crystal, symmetry, system, theory, result
Sr2Bi2O7, C2/m, on the lattice of Sr2V2O7, DFT-HSE06, avg. NN distance rNN 2.016 Å; mean bond length between the Bi site and its 4 nearest neighbours 1.964 Å
BaCaTi₂O₆, "Cm, monoclinic", keeping the BaSrTi₂O₆ lattice, DFT-r2SCAN, avg. NN distance rNN 2.030 Å; mean bond length between the Ca site and its 12 nearest neighbours 2.767 Å
HfCo₃B₂, "P6/mmm, hexagonal", keeping the VCo₃B₂ lattice, DFT-r2SCAN, avg. NN distance rNN 2.109 Å; mean bond length between the Hf site and its 20 nearest neighbours 2.770 Å
AlAgF₆, "R-3, rhombohedral", keeping the RhAgF₆ lattice, DFT-r2SCAN, avg. NN distance rNN 1.863 Å; mean bond length between the Al site and its 6 nearest neighbours 1.827 Å
Hf₄CuAl, "P4/mmm, tetragonal", keeping the Ti₄CuAl lattice, DFT-r2SCAN, avg. NN distance rNN 2.715 Å; mean bond length between the Hf site and its 12 nearest neighbours 2.857 Å
Y4Ni3Pt, P4/mmm, on the lattice of Y4Rh3Pt, DFT-PBEsol, avg. NN distance rNN 2.938 Å; mean bond length between the Ni site and its 8 nearest neighbours 2.940 Å
Ru₃Ir₄Co, "Amm2, orthorhombic", "+3% [100] uniaxial strain, lateral dimensions fixed", DFT-r2SCAN, avg. NN distance rNN 2.646 Å; d_min(Co–first shell) 2.662 Å; maximum first-shell Co–neighbour separation r_max 2.696 Å
Al2SeSCl2, Pm, "+2.4% uniaxial strain along [010], other dimensions held", HSE06+D3, avg. NN distance rNN 2.175 Å; d_min(S–first shell) 2.300 Å; maximum first-shell S–neighbour separation r_max 2.334 Å